* GaN₄PZn₂ (I4̄), Cu substituting for Zn (Cu_Zn): the study of a defect (r2SCAN, against HSE06's band edges) ΔH_f of the defect at E_F = E_VBM + E_g/2 in its most favorable growth limit 2.12 eV, defect formation energy at mid-gap on the lowest-energy site under the most favorable growth conditions 2.12 eV
* La3Sb5O12 (I-43m), Fe on Sb's site: the study of a defect (r2SCAN, against HSE06's band edges) ΔH_f of the defect at E_F = E_VBM + E_g/2 in its most favorable growth limit 1.02 eV
* AlIn₂Sb₃ (I4̄m2), Ni interstitial defect (Niᵢ): the study of a defect (r2SCAN+rVV10, against HSE06's band edges) ΔH_f of the defect at E_F = E_VBM + E_g/2 in its most favorable growth limit 2.10 eV, interstitial formation energy at mid-gap (elemental reference) 1.24 eV
* IPb₂Sb (R3̄m), N interstitial defect (Nᵢ): the study of a defect (r2SCAN+rVV10, against HSE06's band edges) ΔH_f of the defect at E_F = E_VBM + E_g/2 in its most favorable growth limit 2.33 eV, interstitial formation energy at mid-gap (elemental reference) 1.30 eV
* LuAlO3 (Pnma), interstitial Mg: the study of a defect (r2SCAN, against HSE06's band edges) ΔH_f of the defect at E_F = E_VBM + E_g/2 in its most favorable growth limit 5.05 eV, interstitial formation energy at mid-gap (elemental reference) 4.63 eV
* Cd₃MgTe₄ (Amm2), Ge substituting for Te (Ge_Te): the study of a defect (r2SCAN+rVV10, against HSE06's band edges, with one trapped carrier's self-interaction removed) ΔH_f of the defect at E_F = E_VBM + E_g/2 in its most favorable growth limit 2.05 eV
* SrBi2O4 (C2/m), Pb on Bi's site: the study of a defect (r2SCAN+rVV10, against HSE06's band edges, with one trapped carrier's self-interaction removed) ΔH_f of the defect at E_F = E_VBM + E_g/2 in its most favorable growth limit 0.35 eV
* bixbyite In₂O₃ (Ia3̄), Cd substituting for In (Cd_In): the study of a defect (r2SCAN, against HSE06's band edges) ΔH_f of the defect at E_F = E_VBM + E_g/2 in its most favorable growth limit 1.73 eV
* Ag2S3 (Fdd2), Sb on S's site: the study of a defect (r2SCAN, against HSE06's band edges) ΔH_f of the defect at E_F = E_VBM + E_g/2 in its most favorable growth limit 0.52 eV
* ferroelectric orthorhombic O₂Zr, Cu interstitial defect (Cuᵢ): the study of a defect (r2SCAN, against HSE06's band edges) ΔH_f of the defect at E_F = E_VBM + E_g/2 in its most favorable growth limit 3.08 eV, E_f(Cu_i) at E_F = E_VBM + E_g/2 with μ_Cu at its elemental value 3.08 eV
* CdMgP₄Si₂ (I4̄), Ir substituting for Si (Ir_Si): the study of a defect (r2SCAN, against HSE06's band edges) ΔH_f of the defect at E_F = E_VBM + E_g/2 in its most favorable growth limit 3.03 eV, defect formation energy at mid-gap on the lowest-energy site under the most favorable growth conditions 3.03 eV
* B₃Na (P4/mbm), Pd substituting for Na (Pd_Na): the study of a defect (r2SCAN, against HSE06's band edges) ΔH_f of the defect at E_F = E_VBM + E_g/2 in its most favorable growth limit 1.71 eV, defect formation energy at mid-gap on the lowest-energy site under the most favorable growth conditions 1.71 eV